Crystal  Symmetry  System  Method  Result
HfZrSnS2Te3Se  Cm, #8  -  HSE06+D3(BJ)  D(E) averaged from about 0.4 eV below to about 0.4 eV above E_F 0.182 states/eV per atom; mixing energy relative to HfZr2S2Te3Se and HfSn2S2Te3Se in the P1 structure -10.74 meV atom⁻¹
Nb4Mo3Cr  P4/mmm, #123  Zr substitutional on Nb (8-fold site), 1 of 16 replaced  optB88-vdW  D(E) averaged from about 0.4 eV below to about 0.4 eV above E_F 0.847 states/eV per atom
ordered Hf4.5Ti0.5N2  P-1, #2  dopants on nearby sites  r²SCAN  D(E) averaged from about 0.4 eV below to about 0.4 eV above E_F 0.525 states/eV per atom; binding energy E_b of the defect pair (negative for attraction) -0.033 eV
tetragonal Pt3Al  P4/mbm, #127  Hf substitutional on Al, 1 of 8 replaced  rev-vdW-DF2  D(E) averaged from about 0.4 eV below to about 0.4 eV above E_F 0.547 states/eV per atom
Ni6TiGe4  P-6m2, #187  -  GGA-PBEsol  D(E) averaged from about 0.4 eV below to about 0.4 eV above E_F 0.591 states/eV per atom
Ag2Cu3Al2  R3m  neutral Ag vacancy (next to 9 Ag and 3 Cu), 28-atom cell  vdW-DF3-opt2  D(E) averaged from about 0.4 eV below to about 0.4 eV above E_F 0.318 states/eV per atom
BaAg3In4  P4/mmm, #123  Cs substitutional on Ba, 1 of 4 replaced  WC  D(E) averaged from about 0.4 eV below to about 0.4 eV above E_F 0.431 states/eV per atom
Rh14CuAl  P4/mmm, #123  neutral antisite Al on the Rh sublattice (site 3 of 5), supercell of 32 atoms  HISS  D(E) averaged from about 0.4 eV below to about 0.4 eV above E_F 0.635 states/eV per atom